First-principles data

CaCuCl3 [C2/c] was studied in r2SCAN+rVV10, where its convex hull distance ΔE_hull equals 43 meV atom⁻¹, its energy of cohesion equals 3.95 eV per atom and its calculated density equals 2.93 g cm⁻³. SrMo6Te6 [P-6] was studied in r2SCAN+rVV10, where its interband contribution to ε2 at 0.5 eV equals 0.08, its interband contribution to ε2 at 0.75 eV equals 0.23, its interband contribution to ε2 at 1 eV equals 1.7, its interband contribution to ε2 at 1.25 eV equals 5.9, its interband contribution to ε2 at 1.5 eV equals 7.7 and its interband contribution to ε2 at 2 eV equals 11. Within r2SCAN, EuB2O4Cl [P-1] is found to have a convex hull distance ΔE_hull of 33 meV atom⁻¹, an energy of cohesion of 6.09 eV per atom and a calculated density of 4.37 g cm⁻³. CsPt(PO4)2 [R-3] was studied in r2SCAN, where its distance between the nearest phosphorus and oxygen atoms equals 1.49 angstrom, its distance between the nearest platinum and oxygen atoms equals 1.97 angstrom and its distance between the nearest cesium and oxygen atoms equals 3.11 angstrom. C15H17AuBrN5 [P-1] was studied in r2SCAN+rVV10, where its occupation n_5d per Au atom equals 9.5, its barycentre of the filled part of the Au 5d band referenced to the valence band edge Ev equals -2.30 eV, its occupation n_2p per C atom equals 2.8, its barycentre of the filled part of the C 2p band referenced to the valence band edge Ev equals -5.20 eV, its occupation n_2p per N atom equals 3.1 and its barycentre of the filled part of the N 2p band referenced to the valence band edge Ev equals -5.41 eV. Within r2SCAN+rVV10, InAsSe3S [P1] is found to have a distance between the nearest arsenic and sulfur atoms of 2.18 angstrom, a distance between the nearest arsenic and selenium atoms of 2.33 angstrom and a distance between the nearest indium and sulfur atoms of 2.50 angstrom. Within r2SCAN, Y2MgFeC [P4/mmm] is found to have a maximum integrated spin magnetization within an atomic sphere of 2.03 μB. Within r2SCAN, K6PbF8 [R-3] is found to have a volume of 18.7 Å³/atom.